Simulation summary

r2SCAN+rVV10 run on adsorbate-free amorphous HfO2, bis(cyclopentadienyl)ruthenium adsorbed, 1.19 nm² cell (remark: one patch of a glass that a learned potential made) finished: shortest distance from the molecule's C to the surface's Hf = 2.67 Å, net Bader charge of the adsorbed molecule = 0.08 e